| crystal | space group | case | theory | remark | result |
|---|---|---|---|---|---|
| Co4In3Sn4Pb | Amm2 | - | HSE06 | doubtful: it includes the strain energy of another functional's geometry | excess enthalpy over a mechanical mixture of P4/mbm CoInSn and P4/mbm CoSnPb -2.357 meV/atom |
| AgInSe2 | R3m, rhombohedral | (11-20) surface plane, thickness t = 4.3 Å | r²SCAN | - | surface energy 0.2 J m⁻² |
| Mo2SeTe3 | Cm, monoclinic | 2D form, 2 monolayers | HISS | doubtful | ionisation energy 5.6 eV |
| Cs2IrFCl5 | I4mm | (100) surface, 7.1 Å film | r²SCAN | - | E_vac − E_CBM 5.7 eV |